YNbSi [P4/nmm] by PET-MAD-S 1.6 (machine-learned potential) -> ΔE_f -0.7 eV per atom
Zn2Si2P2SbAs [C2] by PET-OMAD-S+D3(BJ) (machine-learned potential) -> ΔE_f -0.1 eV per atom
orthorhombic CrMg2SO8 [Amm2] by PBEsol -> ΔE_f -2.1 eV per atom
Al2NP [Pmc21] by r2SCAN+D3(BJ) -> ΔE_f -1.0 eV per atom
rhombohedral Nb6C3N [R3] by HSE06 (remark: doubtful: it includes the strain energy of another functional's geometry) -> ΔE_f -0.8 eV per atom
cubic TiOsIrAl intermetallic [F-43m] by PET-OMAD-S+D3(BJ) (machine-learned potential) -> ΔE_f -0.9 eV per atom
orthorhombic titanium niobium boride TiNb3B4 [Pmm2] by r2SCAN -> ΔE_f -0.9 eV per atom
triclinic V4AlZn5 intermetallic [P1] by PET-OMat-S (machine-learned potential) -> ΔE_f 0.0 eV per atom